When the (100) Cd₂HgTe₃ surface [Pmn2₁] (slab thickness = 9.2 Å) is calculated with HSE06 hybrid DFT, the ionization energy is 5.63 eV.

We ran PET-OMat-S+D3(BJ) (machine-learned potential) on the (010) Cu₂SiTe₃ surface [Fdd2] (slab thickness = 18.7 Å) and found that its surface energy is 0.56 J/m2.